dissociation step Al(CH3CH(CH2)CH3)F_ads → Al(CH3CH(CH2)CH3)_ads + F_ads at the Al/Ru-terminated (110) face of RuAl | r²SCAN+rVV10//rev-vdW-DF2 (remark: this method puts whole depositions too far uphill; the slab's lower magnetic state isn't used) | ΔE of reaction with adsorbates at infinite separation 0.71 eV
individual oxygen adatom on the surface of monolayer 1T-PtSe2 | r²SCAN+rVV10 (remark: this method missed its lab check on barriers) | Ed (hopping, easiest direction) 1.283 eV
amorphous 2:3:1 indium-gallium-zinc oxide, Ga atom (bonded to 5 O at 1.82 to 2.08 Å), defect-free, quenched sample 5 | HSE06 on r²SCAN geometries (remark: such values missed their lab check; a learned potential made the glass) | C_Q(⁷¹Ga) 19.2 MHz
a-In-Ga-O (cation ratio In:Ga = 1:1), O atom (bonded to 3 In; 3.47 Å from the defect) at an O vacancy with one H 2.4 Å away (charge -1; as H on metal; the missing O was bonded to 1 In and 2 Ga; the metals nearest to the vacant site are Ga at 1.3 Å, In at 1.9 Å, Ga at 2.2 Å, Ga at 3.6 Å and In at 3.6 Å) | r²SCAN (remark: not checked against measurements; a learned potential made the glass; metals trap two of the electrons, and in HSE06 such forms are almost never as stable as charge +1; without the cell's charged background, about 0.2 eV higher per unit of positive charge; with the core hole its sign may differ) | O 1s BE shift (initial state only) vs. mean O BE of the defect-free film -0.39 eV | initial-state O 1s core-level binding energy shift relative to the same atom in the defect-free structure -0.10 eV
Zn4SeS3 (space group P-43m, no. 215), ruthenium at the zinc position, an ordered alloy | DD-RSH-CAM | zero-phonon line for hole capture in charge state -1 2.60 eV | Franck–Condon relaxation energy on hole trapping by the -1 charge state 0.23 eV | mean phonon energy ħω for hole capture at q = -1 29 meV | lower-bound Huang-Rhys factor for capture of a hole by the defect with charge -1 8.0 | classical activation energy for non-radiative capture of a hole by the defect with charge -1 5.99 eV | PL band maximum ħω_max for radiative capture of a VBM hole in charge state -1 2.37 eV
monoclinic ZrO2(010) sandwiched between TiN(001) electrodes with an excess of 5.5 O atoms/nm², Ti atom (bonded to 1 O at 2.05 Å and 5 N at 2.08 to 2.15 Å; bonded to the added O; 4.2 Å into the electrode from the electrode's other outer plane) at interstitial O (2.4 Å into the electrode from the electrode's outer plane) in a stack | r²SCAN ΔSCF (remark: atoms' shifts narrowly missed their lab check; one small model of the interface; includes a wider rearrangement of the stack; atoms move off their sites) | Fermi-level-referenced Ti 2p3/2 binding energy (calibrated with one measured line) 455.14 eV | shift in the titanium 2p binding energy from its average in the interior of the electrode in the structure without the defect 0.09 eV
amorphous In2O3, O atom (bonded to 4 In; 2.61 Å from the defect) at interstitial H (charge +1; as a hydroxyl; nearest metals In at 2.5 Å, In at 2.6 Å, In at 2.7 Å, In at 2.8 Å and In at 3.0 Å) | HSE06 on r²SCAN geometries (remark: such values missed their lab check; a learned potential made the glass) | oxygen-17 quadrupolar coupling C_Q 2.63 MHz
a-In-Zn-O (cation ratio In:Zn = 1:1), Zn atom (bonded to 5 O; to 4 O without the defect; 3.02 Å from the defect) at an O vacancy (charge +2; the missing O was bonded to 2 In and 2 Zn; nearest metals In at 2.2 Å, Zn at 2.3 Å, Zn at 2.5 Å, In at 2.7 Å and Zn at 2.9 Å) | r²SCAN (remark: such values missed their lab check; a learned potential made the glass; includes a lasting rearrangement of the glass) | ⁶⁷Zn C_Q -20.0 MHz | quadrupole asymmetry parameter η 0.49
TaSi2 (space group P6222), Ca migration by the vacancy mechanism, on Si's site, paired with a vacancy of Si, rich limits set by the pure elements or spontaneous vacancies, ignoring other compounds | r²SCAN (remark: this method missed its lab check; diffusion in real samples may be far faster) | activation energy of diffusion with equilibrium vacancies, Ta-rich 1.90 eV | activation energy of diffusion with equilibrium vacancies, Si-rich 2.59 eV
HfF4(100) with a single extra HfF4 formula unit, ligand transfer F* + Sn(acac)2 → acac* + SnF(acac), which hands acac to the added Hf atom (originally bonded to 6 F), 1.52 nm² cell | HSE06-D3(BJ)//r²SCAN+rVV10 (remark: r2SCAN+rVV10 missed its lab check on barriers; a lower path may exist) | intrinsic barrier from the adsorbed state 0.06 eV | TS energy relative to separated reactants -1.57 eV | activation energy of the reverse reaction, measured from the adsorbed products 0.96 eV
Ru (space group Fm-3m, no. 225), under a constant hydrostatic pressure of 4 GPa, in tension along [100], other stresses relaxed, stress and strain counted from the hydrostatic state | r²SCAN (remark: past the first instability in r2SCAN) | bond length d of the most stretched Ru–Ru pair at a tensile strain of 7.5% 2.741 Å | bond length d of the most stretched Ru–Ru pair at a tensile strain of 10% 2.769 Å | bond length d of the most stretched Ru–Ru pair at a tensile strain of 12.5% 2.798 Å | bond length d of the most stretched Ru–Ru pair at a tensile strain of 15% 2.829 Å | bond length d of the most stretched Ru–Ru pair at a tensile strain of 17.5% 2.859 Å | bond length d of the most stretched Ru–Ru pair at a tensile strain of 20% 2.891 Å
cod adsorbed on Al/Cu-terminated η2-CuAl(001) (axes b < c < a), cod: 1,5-cyclooctadiene | optB88-vdW//rev-vdW-DF2 (remark: the same calculation in rev-vdW-DF2 missed its lab check) | adsorption energy E_ads (negative = bound) -1.53 eV | ΔEf [CH4(g)/H2(g) reference] 6.59 eV
electron-induced heterolytic dissociation NbF5(NH3) → NbF5⁻ + NH3⁺ in the gas phase | CCSD(T)//ωB97X-D3(BJ) (remark: not checked against measurements) | thermochemical threshold Eth(0 K) 9.47 eV
reaction HCOOH* → HCOO* + H* on Mo(110) with 1.1 toluene per nm² preadsorbed, 1.75 nm² cell | rev-vdW-DF2 | transition-state O–H bond length for the bond being broken 1.26 Å | magnitude of the imaginary frequency at the transition state in the rigid-slab approximation 1318 cm-1 | net atomic Bader charges summed over the adsorbate in the transition state -1.20 e | ΔE_ZPE‡ for the forward reaction -0.18 eV
the reaction Sc(N(CH3)2)3(g) + 1/2 Si2H6(g) → ScSi(s) + 3 CH3NCH2(g) + 3 H2(g) | optB88-vdW//rev-vdW-DF2 (remark: this method missed its lab check, putting depositions too far uphill) | electronic reaction energy ΔEr 2.72 eV | reaction free energy at 200 °C with each gas at 1 bar -0.56 eV | reaction free energy at 300 °C with each gas at 1 bar -1.14 eV | reaction free energy at 400 °C with each gas at 1 bar -1.72 eV
the reaction Hf(NH2)Br2* → HfBr2* + NH2* on Hf/N-terminated HfN(100) | r²SCAN+rVV10//rev-vdW-DF2 (remark: this method puts whole depositions too far uphill) | ΔE of reaction with adsorbates at infinite separation 0.55 eV
F-43m AlSb host with oxygen incorporated at 1.56% of the antimony lattice positions (2.7×10²⁰ cm⁻³), periodic array of neutral dopants, at the undoped r2SCAN+rVV10 lattice, site symmetry 3m, no spin-orbit coupling | LAK on r²SCAN geometries (remark: not checked against measurements) | position of the L conduction-band minimum relative to Ec before doping 0.216 eV | change from undoped to doped in the band-edge-referenced energy of the L conduction valley 0.025 eV | Ec(Γ) − E_CBM in the undoped host 0.706 eV
a-In-Zn-O (cation ratio In:Zn = 5:1), In atom (bonded to 5 O; to 6 O without the defect; 3.64 Å from the defect) at an O vacancy holding two H (charge 0; as two H on metals; the missing O was bonded to 3 In; nearest metals In at 1.8 Å, In at 2.2 Å, In at 2.3 Å, In at 3.1 Å and In at 3.3 Å) | LAK on r²SCAN geometries (remark: such values missed their lab check, which had only other elements; a learned potential made the glass; includes a lasting rearrangement of the glass) | ¹¹⁵In quadrupole coupling C_Q (eQV_zz/h) 202 MHz
a shorted capacitor of polar (Pca21) Hf0.5Zr0.5O2 (001) between O-ended IrO2(100) electrodes, 6 cation planes thick, ordered alloy, rutile IrO2 strained to fit the film, abrupt single-domain model, polarization counted from cubic fluorite, polarity named as it started, at the interface that the polarization points away from | r²SCAN+rVV10 (remark: not checked against measurements; the film distorted out of its phase; the film reconstructed here) | Zr(film)–O(electrode) contacts per unit interface area 5.0 per nm² | closest Zr(film)···O(electrode) contact 2.12 Å | mean separation of film Zr and electrode O atoms in contact across the interface 2.30 Å | Zr(film)–Ir(electrode) contacts per unit interface area 7.6 per nm² | closest Zr(film)···Ir(electrode) contact 2.84 Å | mean separation of film Zr and electrode Ir atoms in contact across the interface 3.36 Å
HfSi thermal ALD on HfSi(210), Si-terminated (axes b < c < a), dosing HfI4, then SiH4, then H2, doses: 10 Pa for 2 s then 100 Pa for 10 s then 100 Pa for 10 s, with 5 s purges | a mean-field microkinetic model on rev-vdW-DF2 (worse than guessing on published processes) (remark: this model missed its lab check; no growth of HfSi; that may be false, as this functional puts deposition too far uphill) | net Hf atom uptake per ALD cycle at 400 °C 0.027 atoms/nm² | net Si atom uptake per ALD cycle at 400 °C 0.055 atoms/nm²
HfS2 (P-3m1) with Nb on 11.1% of the Hf sites (1.7×10²¹ cm⁻³), bulk layered crystal, periodic array of neutral dopants, at the undoped r2SCAN+rVV10 lattice, no spin-orbit coupling | HSE06 on r²SCAN+rVV10 geometries (remark: not checked against measurements; its carriers are neither clearly free nor bound) | mean energy of the second-lowest minority-spin Nb d level in the conduction band above the valence band edge 3.84 eV | lowest energy of the second-lowest minority-spin Nb-d-like band in the conduction band above the valence band maximum 3.79 eV | top of the second-lowest minority-spin d level of Nb in the conduction band relative to EV 3.89 eV | electron occupancy of the next-to-lowest minority-spin Nb d level lying in the conduction band 0.0 % | on-site Nb weight of the 2nd-lowest minority-spin Nb d state in the CB 36 %
SiHI3 surface species on tetragonal MoSi2(110) with Mo and Si in the outermost layer | detailed balance with unit sticking on RPBE//rev-vdW-DF2 (remark: the same calculation in rev-vdW-DF2 missed its lab check on binding energies; some starts fell apart, so it may be short-lived) | log10 of the thermal desorption rate constant k_des in s⁻¹ at 200 °C 3.2 | log10 of the thermal desorption rate constant k_des in s⁻¹ at 300 °C 5.6 | log10 of the thermal desorption rate constant k_des in s⁻¹ at 400 °C 7.3
amorphous In-Ga-Zn oxide (In:Ga:Zn = 3:2:1), In atom (bonded to 5 O at 2.09 to 2.21 Å), defect-free, quenched sample 8 | r²SCAN (remark: such values missed their lab check, which had only other elements; a learned potential made the glass) | ¹¹⁵In quadrupole coupling C_Q (eQV_zz/h) -130 MHz | quadrupole asymmetry parameter η 0.63
PtAl (space group P2_13, no. 198), O at a vacancy of Pt near Pt on Al's site | r²SCAN | Ω_rel (supercell size: 216 sites) 2.6 Å³ | d_min(defect–Al) 1.83 Å | Bader charge on the O point-defect atom -1.74 e